DFT results

According to r²SCAN+rVV10, CuBaPS₄ (I4̄) has a stiffness matrix element C16 of 1.6 GPa.
At the r²SCAN with spin–orbit coupling level, Ga₅VTi₄ (P4/mmm) shows an orbital moment per V atom (M ∥ c) of -0.024 Bohr magnetons and an orbital magnetic moment of vanadium with spins along the a axis of -0.021 Bohr magnetons.
According to r²SCAN+rVV10, Al₄CaTe₇ (Pmn2₁) has a stiffness matrix element C44 of 7.0 GPa, a stiffness matrix element C55 of 12.5 GPa and a stiffness matrix element C66 of 10.9 GPa.
At the r2SCAN level, RhCuLa₂O₆ (R3̄) shows a saturation magnetization of 0.19 T.
At the r2SCAN level, MnRh2Zn6 (C2/m) shows an average Bader volume per Mn atom of 11.2 Å3, an average Bader volume per Rh atom of 17.6 Å3 and an average Bader volume per Zn atom of 12.9 Å3.
According to r²SCAN+rVV10, Ag₂CO₂Br₂ (C2/m) has a convex hull distance ΔE_hull of 70 meV per atom, a cohesive energy (E_coh) of 4.02 eV per atom and a density of 4.54 g cm⁻³.
According to r2SCAN, ScCa₂S₃ (P3̄m1) has a wavelength at the reflectance minimum of 560 nm and a reflectance at the dip minimum of 3 %.
According to r²SCAN+rVV10, RhTb₇I₁₂ (R3̄) has a bulk modulus B_0 of 20 GPa.
According to r2SCAN, V2Mn21C6 (P1) has an average Bader volume per V atom of 10.9 Å3, an average Bader volume per Mn atom of 10.8 Å3 and an average Bader volume per C atom of 9.8 Å3.
According to r2SCAN, TiCu5Zn6 (Immm) has an average Bader volume per Ti atom of 10.8 Å3, an average Bader volume per Cu atom of 13.2 Å3 and an average Bader volume per Zn atom of 13.2 Å3.
According to r²SCAN+rVV10, copper aluminum telluride (Pm) has an occupation n_3d per Cu atom of 9.8, a copper 3d band centre (filled states only, valence band top at zero) of -2.77 eV, an occupation n_3p per Al atom of 2.0, an occupation n_5s per Te atom of 1.7, a tellurium 5s band centre (filled states only, valence band top at zero) of -11.45 eV and an occupation n_5p per Te atom of 4.4.
At the r2SCAN level, Sn₂La₆N (Fm3̄m) shows a Fermi-level DOS including spin-orbit effects of 0.86 per eV per atom.
At the r2SCAN level, CuPd₆Fe (P4/mmm) shows a R at λ = 450 nm of 66 %, a R at λ = 550 nm of 68 %, a R at λ = 633 nm of 71 % and a R at λ = 650 nm of 71 %.
According to r²SCAN+rVV10, EuSrAsBr (R3m) has a saturation magnetization of 0.65 T and a spin polarisation at the Fermi level of 99 %.
At the r2SCAN level, Sc6RuGe2 (P-62m) shows a saturation magnetization of 0.050 T and a spin polarisation at the Fermi level of 59 %.
According to r2SCAN, Ca3GaGe3 (Imm2) has a shear modulus of elasticity of 37.0 GPa, an elastic modulus of 90.1 GPa, a Poisson's ratio σ of 0.22, a density of 4.06 g cm⁻³, a bulk modulus of 52.4 GPa and a universal anisotropy index A^U of 0.24.